According to DFT (r2SCAN), the BeFeMn2(112) surface [Imm2, #44] has a surface energy per unit area of 2.0 J/m^2.